First-principles data

Calculations on the first transition state in the aqueous cleavage of the Si-O bond of Si(CH2NH2)(OH)2-OSiH3 (a cluster model of a low-k film or a silane's monolayer) by HF (3 further explicit waters, etchant at 1 mol/L, associative path; at this point: Si-F forms) with ωB97M-V/SMD//B3LYP-D4 yield a Si-O Wiberg bond order (bond to the leaving group) of 0.66, an intrinsic atomic orbital charge on the central Si of 1.82 e, an intrinsic atomic orbital charge on the leaving O of -1.03 e and a Si-F Wiberg bond order (forming bond) of 0.19.
With ωB97M-V/SMD//B3LYP-D4, we obtain for the first intermediate in the aqueous cleavage of the Si-O bond of Si(OSiH3)3-OH (a cluster model of SiO2) by HF with H3PO4 (3 further explicit waters, etchant at 1 mol/L, its parts already together, associative path; at this point: adduct) a Si-O Wiberg bond order (bond to the leaving group) of 0.64, an intrinsic atomic orbital charge on the central Si of 1.90 e, an intrinsic atomic orbital charge on the leaving O of -0.83 e and a Si-F Wiberg bond order (new bond) of 0.47.
Calculations on the second transition state in the aqueous cleavage of the Si-O bond of Si(OH)2-O in the ring Si(OH)2O(SiH2O)4 (a cluster model of SiO2) by water (helped by H3PO4) (3 further explicit waters, etchant at 1 mol/L, associative path; at this point: H transfer) with ωB97M-V/SMD//B3LYP-D4 yield a Si-O Wiberg bond order (bond to the leaving group) of 0.45, an intrinsic atomic orbital charge on the central Si of 1.88 e and an intrinsic atomic orbital charge on the leaving O of -0.89 e.
With ωB97M-V/SMD//B3LYP-D4, we obtain for the fourth transition state in the aqueous cleavage of the Si-O bond of SiF3-OSiH3 (a cluster model of SiO2) by acid hydrolysis with H3O⁺ (3 further explicit waters, etchant at 1 mol/L, associative path; at this point: Si-O breaks) a Si-O Wiberg bond order (bond to the leaving group) of 0.14, an intrinsic atomic orbital charge on the central Si of 2.10 e and an intrinsic atomic orbital charge on the leaving O of -0.88 e.
With ωB97M-V/SMD//B3LYP-D4, we obtain for the third transition state in the aqueous cleavage of the Si-O bond of Si(OH)2-O in the ring Si(OH)2O(SiH2O)3 (a cluster model of SiO2) by water (helped by H3PO4) (3 further explicit waters, etchant at 1 mol/L, associative path; at this point: Si-O breaks) a Si-O Wiberg bond order (bond to the leaving group) of 0.24, an intrinsic atomic orbital charge on the central Si of 1.89 e and an intrinsic atomic orbital charge on the leaving O of -0.86 e.
Calculations on the first transition state in the aqueous cleavage of the Si-O bond of Si(OSiH3)F2-OSiH3 (a cluster model of SiO2) by H2SO4 (3 further explicit waters, etchant at 1 mol/L, its parts already together, associative path; at this point: Si-O forms) with ωB97M-V/SMD//B3LYP-D4 yield a Si-O Wiberg bond order (bond to the leaving group) of 0.72, an intrinsic atomic orbital charge on the central Si of 2.00 e, an intrinsic atomic orbital charge on the leaving O of -1.01 e and a Si-O Wiberg bond order (forming bond) of 0.23.
With ωB97M-V/SMD//B3LYP-D4, we obtain for the second intermediate in the aqueous cleavage of the Si-O bond of SiF3-OSi(CH3)3 (a cluster model of a silylated oxide or low-k film) by H3PO4 (3 further explicit waters, etchant at 1 mol/L, associative path; at this point: adduct) a Si-O Wiberg bond order (bond to the leaving group) of 0.56, an intrinsic atomic orbital charge on the central Si of 1.95 e and an intrinsic atomic orbital charge on the leaving O of -0.96 e.
With ωB97M-V/SMD//B3LYP-D4, we obtain for the second transition structure along the aqueous pathway for H3O⁺-assisted Si–O scission by HF in SiO2 modeled as a Si(OSiH3)3-OH cluster (3 further explicit waters, etchant at 1 mol/L, its parts already together, associative path; at this point: H transfer) a Si-O Wiberg bond order (bond to the leaving group) of 0.56, an intrinsic atomic orbital charge on the central Si of 1.92 e and an intrinsic atomic orbital charge on the leaving O of -0.73 e.
Calculations on the third transition state in the aqueous cleavage of the Si-O bond of Si(OSi(OH)3)(OH)2-OSi(OH)3 (a cluster model of SiO2) by HF (3 further explicit waters, etchant at 1 mol/L, associative path; at this point: Si-O breaks) with ωB97M-V/SMD//B3LYP-D4 yield a Si-O Wiberg bond order (bond to the leaving group) of 0.20, an intrinsic atomic orbital charge on the central Si of 1.97 e and an intrinsic atomic orbital charge on the leaving O of -0.88 e.
Calculations on the intermediate in the aqueous cleavage of the Si-O bond of Si(OSiH3)3-OH (a cluster model of SiO2) by HO2⁻ (keeping its O-O bond) (3 further explicit waters, etchant at 1 mol/L, associative path; at this point: adduct) with ωB97M-V/SMD//B3LYP-D4 yield a Si-O Wiberg bond order (bond to the leaving group) of 0.71, an intrinsic atomic orbital charge on the central Si of 1.85 e and an intrinsic atomic orbital charge on the leaving O of -0.91 e.
Calculations on the first transition state in the aqueous cleavage of the Si-O bond of Si(OH)3-OAs(OH)2 (a cluster model of arsenic-doped oxide) by acid hydrolysis with H3O⁺ (3 further explicit waters, etchant at 1 mol/L, associative path; at this point: Si-O forms and H transfer) with ωB97M-V/SMD//B3LYP-D4 yield a Si-O Wiberg bond order (bond to the leaving group) of 0.53, an intrinsic atomic orbital charge on the central Si of 1.89 e, an intrinsic atomic orbital charge on the leaving O of -0.80 e and a Si-O Wiberg bond order (forming bond) of 0.23.
Calculations on the fourth transition state in the aqueous cleavage of the Si-O bond of SiF3-OSiH3 (a cluster model of SiO2) by water (helped by HF) (3 further explicit waters, etchant at 1 mol/L, associative path; at this point: Si-O breaks) with ωB97M-V/SMD//B3LYP-D4 yield a Si-O Wiberg bond order (bond to the leaving group) of 0.13, an intrinsic atomic orbital charge on the central Si of 2.08 e and an intrinsic atomic orbital charge on the leaving O of -0.89 e.